First-principles data

DFT-PBE gives a neutral N-site vacancy (VN) (next to 2 Nb and 4 Zr) in orthorhombic ZrNbN$_2$ (zirconium niobium nitride) in Pmma, no. 51 (32-atom supercell) a density of states within about 0.4 eV of the Fermi level of 0.406 states/eV per atom.
DFT-r2SCAN gives an As-for-Se substitution (AsSe) (4-fold site) in orthorhombic GeSc$_2$Se$_2$Te$_2$ in Imm2, no. 44 (As doping level: 25%) a lattice constant a of 5.653 Å, a lattice constant b of 5.704 Å, a lattice constant c of 11.59 Å, a mean distance from the doped site to its 4 nearest neighbours of 2.706 Å and a change in volume per atom of 0.409 %.